First-principles data

[PET-MAD-S 1.6 (machine-learned potential)] cesium beryllium phosphide (CsBeP) (space group P-6m2): incompressibility = 45 GPa